First-principles data

- Ta6RuGa (space group Pm-3, No. 200): DFT (r2SCAN) number of electrons in occupied 5d states per Ta atom 4.0, mean energy of the filled tantalum 5d states measured from the Fermi level -2.30 eV, number of electrons in occupied 4d states per Ru atom 7.2, mean energy of the filled ruthenium 4d states measured from the Fermi level -2.81 eV, number of electrons in occupied 4s states per Ga atom 1.1, mean energy of the filled gallium 4s states measured from the Fermi level -7.61 eV
- Na14Ba14CaN6 (space group Fm-3m, No. 225): DFT (r2SCAN) elastic stiffness constant C11 12.1 GPa, elastic stiffness constant C12 5.2 GPa, elastic stiffness constant C44 5.2 GPa
- Ni5AuTe8 (space group F-43m): DFT (r2SCAN) B_0 79 GPa
- Ba6AsTe2Cl3 (space group C2/m, No. 12): r2SCAN+rVV10 number of electrons in occupied 5s states per Te atom 1.8, mean energy of the filled tellurium 5s states measured from the Fermi level -11.76 eV, number of electrons in occupied 5p states per Te atom 5.4, mean energy of the filled tellurium 5p states measured from the Fermi level -3.56 eV, number of electrons in occupied 3p states per Cl atom 5.8, mean energy of the filled chlorine 3p states measured from the Fermi level -6.56 eV
- Tl2ZnSnS4 (space group I-42m, No. 121): r2SCAN+rVV10 mean atomic volume 24.3 Å³/atom
- Ni2Si3 (space group P63/mmc, No. 194): DFT (r2SCAN) average interband ε₂ between 800 and 2500 nm 20
- ScHfBi (space group I4/mmm): DFT (r2SCAN) small-sphere absorption in water over the 400–700 nm range 15 μm²/μm³, small-sphere absorption in water over the 700–1350 nm range 7.5 μm²/μm³
- ZnB2O4 (space group C2/c): DFT (r2SCAN) convex hull distance ΔE_hull 62 meV atom⁻¹, energy of cohesion 5.89 eV atom⁻¹, density 4.47 g/cc [experimental value: ZnB2O4 (phase not stated): density = 4.2 g/cm³ (single crystal)]